DFT results

TaNbO4 (I41/a), (100) surface by r²SCAN => work function Φ 3.62 eV